tetragonal Hf4NbN4 (I4/m) (under an applied pressure of 5 GPa) was studied in r²SCAN, where its density of states within about 0.2 eV of the Fermi level equals 0.292 states/eV per atom.
tetragonal Cs2InCl5 (P4/mmm) (uniaxial strain ε = -1% along [100]) was studied in PBEsol (remark: doubtful), where its hole mass (harmonic mean over directions) equals 1.541 m_e.
trigonal In2Al4P5Sb (P3m1) ((10-10) plane strained biaxially by +1.5%) was studied in HSE06, where its volume equals 24.0 Å³/atom.
Within HSE06, orthorhombic ordered GaSb0.5As0.5 (Pmn21) (remark: doubtful: it includes the strain energy of another functional's geometry) is found to have an energy relative to the Cmmm order of 12.86 meV/atom.